Simulation summary

We ran PBE on a sheet of WMoO6 (space group Pm) (1 layer) (remark: doubtful) and found that its electron affinity χ is 7.12 eV. We ran PBEsol on a (0001)-oriented film of Si₃N₄ (approximately 7 Å thick, with As on the outermost N sites) and found that its electron affinity χ is 4.18 eV. When the (001) surface of rutile GeO2 (space group P42/mnm) (5.8 Å film) is calculated with revTPSS, the electron affinity χ is 5.50 eV. When the (110) surface of Li3Sb (space group Fm-3m) (9.2 Å film) is calculated with PBE, the electron affinity χ is 2.85 eV. As measured, Li3Sb (hexagonal, P63/mmc) has an electron affinity of 2.9 eV (n-type photocathode).